MgZnGeO4 in Imma
functional: PBEsol
density: 5.250 g/cm³
mean distance to the nearest neighbour: 1.872 Å
lattice constant a: 5.843 Å
lattice constant b: 5.904 Å
lattice constant c: 8.299 Å
mean distance from Ge to its 4 nearest neighbours: 1.790 Å

HfSSe in P3m1, 2D form, N = 2 layers
functional: HSE06@PBE
calculated band gap: 1.46 eV

Si₃N₄, (0001) slab, about 7 Å thick, with phosphorus in place of the outermost nitrogen
functional: PBEsol
electron affinity: 4.38 eV

Pb₃C₂Ge in P3m1, (11-20) slab, t_film = 8.0 Å
functional: PBE
mean distance to the nearest neighbour: 2.319 Å
distance between the film's outermost nuclei: 6.633 Å
shortest distance between two atoms: 2.222 Å

PbGe7 in P3m1
functional: PBE
density of states within about 0.4 eV of the Fermi level: 0.136 states/eV per atom

Li₂AgCl₃ in Immm, neutral Cl interstitial (Clᵢ), 30-atom cell, chemical potentials of the pure elements
functional: PBEsol
formation energy: 1.21 eV

GaAlO3 in R32, neutral Ga vacancy, 40-atom cell
functional: r²SCAN
net spin moment of the cell: 3 μB
largest spin moment on one atom: 0.467 μB

Zr₂SnPtS₈ in C2/m
functional: PBE
remark: doubtful
hole mass (harmonic mean over directions): 0.726 m_e

InAlO₃ in R3c
functional: revPBE
calculated band gap: 2.30 eV

InBi, (100) slab, about 10 Å thick, with phosphorus in place of the outermost bismuth
functional: PBE
remark: doubtful
density of states within about 0.2 eV of the Fermi level: 0.285 states/eV per atom

InGaO₃ in R-3
functional: HSE06@PBE
calculated band gap: 3.37 eV
experiment: InGaO3 (β-Ga2O3 type, C2/m): band gap = 3.3 eV (approximate)

CoNiSi4 in Pmmn, (100) surface, 5.6 Å film
functional: r²SCAN
density of states within about 0.2 eV of the Fermi level: 0.474 states/eV per atom